DFT-r2SCAN gives Ir diffusing interstitially in Ti (titanium) (No. 194) (remark: this method missed its lab check) an E_saddle,max − E_sub of 1.80 eV.